DFT results

With PBEsol, we obtain for TiPb2O6 [P-31m] (remark: doubtful: two programs disagree under PBEsol) a total (electronic + ionic) dielectric constant of 66.8.

With r2SCAN, we obtain for Cs2Ca2SbBi [P4mm] a total (electronic + ionic) dielectric constant of 10.4.

Calculations on rhombohedral Ga2 Se6 Zn3 [R3] (+2% [0001] uniaxial strain, lateral dimensions fixed) with PBEsol (remark: doubtful) yield a total (electronic + ionic) dielectric constant of 10.9.

Calculations on cubic In1 Ir1 Mg1 Zr1 [F-43m] (under uniaxial strain of +3% in the [110] direction) with r2SCAN yield a total (electronic + ionic) dielectric constant of 37.1.

Calculations on AuGaS2 [Cc] with PBEsol yield a total (electronic + ionic) dielectric constant of 11.1.

Calculations on NaCaLaBr6 [P3] (on the lattice of NaSrLaBr6) with r2SCAN yield a total (electronic + ionic) dielectric constant of 13.5.

With r2SCAN, we obtain for monoclinic F1 In1 Mo1 O4 [C2/m] (at 3 GPa) a total (electronic + ionic) dielectric constant of 6.9.

Calculations on YNbO4 [P2/c] (at 7.5 GPa) with r2SCAN+D3(BJ) yield a total (electronic + ionic) dielectric constant of 16.0.

With PBEsol, we obtain for orthorhombic Ba1 Cd1 F6 Sr1 [Imm2] a total (electronic + ionic) dielectric constant of 9.7.

With r2SCAN, we obtain for cubic barium hexafluorostannate [Fm-3m] (-1.6% (001) biaxial strain) a total (electronic + ionic) dielectric constant of 4.5.

With PBEsol, we obtain for rhombohedral Ir1 Li1 Te2 [R-3m] (remark: doubtful: two programs disagree under PBEsol) a total (electronic + ionic) dielectric constant of 43.6.

Calculations on trigonal Mg1 S3 Se3 Zn5 [P3m1] with r2SCAN yield a total (electronic + ionic) dielectric constant of 8.6.